Simulation summary

Crystal  Symmetry  Case  Method  Lowest zone-center optical phonon frequency (negative if imaginary) [1/cm]
Cu₄GaHf  No. 216  -  HSE06  77.21
double perovskite AlO₆Sr₂Ta  -  uniaxially strained by -1.2% along [001]  LDA  -75.81
BaInPtSn₂  No. 44  under biaxial strain of +1.6% in the (001) plane  PBEsol  46.49
GePb₃Se₄  No. 123  keeping the Pb₃SnSe₄ lattice  HSE06  -134.2